Calculated properties

Compound & Case & Functional & Remark & Change in formation energy at -1% strain under uniaxial stress along [100] in the most favourable orientation (charge -1, Fermi level at the valence band top) [meV] \\
\hline
rhombohedral perovskite LaAlO3 & point defect Sn_{Al}, ground-state configuration in each charge state & HSE06 & rough, as the host's stress is far from linear; a charge isn't stable at this strain; not checked against measurements & -46 \\